According to RPBE ΔSCF on r²SCAN+rVV10 geometries, a surface Ti atom (bonded to 5 N, and to F of the adsorbate; 0.1 Å below the adsorbate-free surface's top heavy atom; one of 4 alike) beside intact adsorbed HfF4 on clean TiN(100) surface (adsorbed at a surface density of 0.86 × 10¹⁴ per cm²) (remark: its lab check passed, but had no case like this) has a core-level Ti 2p3/2 binding-energy shift (relative to the substrate's own line) of 0.05 eV.

At the r²SCAN ΔSCF on r²SCAN+rVV10 geometries level, a surface Ti atom (bonded to 7 Si, and to O of the adsorbate; 0.1 Å below the adsorbate-free surface's top heavy atom) beside reacted NO (split into N (on Si and Ti) and O (on Si and Ti)) on pristine C54 TiSi2(001) (adsorbed at a surface density of 0.64 × 10¹⁴ per cm²) (remark: its lab check passed, but had no case like this; the thin slab distorts; the surface is metastable, as it has a lower form; other products may be lower) shows a core-level Ti 2p3/2 binding-energy shift (relative to the substrate's own line) of 0.39 eV, an initial-state part of the Ti 2p3/2 shift (relative to the substrate's own line) of 0.75 eV and a final-state (screening) part of the Ti 2p3/2 shift (relative to the substrate's own line) of -0.36 eV.